Calculated properties

Within CHGNet 0.3.0 (machine-learned potential), MoSi2 (moly disilicide) (space group Fm-3m) is found to have a ΔE relative to P6222 of 421.5 meV per atom.

WSi2 (space group P6/mmm) was studied in DFT-PBE (remark: doubtful: it includes the strain energy of another functional's geometry), where its ΔE relative to P6222 equals 600.9 meV per atom.

Within DFT (LDA), CdF2 (space group P42/mnm) (remark: doubtful: it includes the strain energy of another functional's geometry) is found to have a ΔE relative to P6222 of -329.3 meV per atom.

SiO2 (space group I41/amd) was studied in non-SCC DFTB (tight binding), where its ΔE relative to P6222 equals 309.4 meV per atom.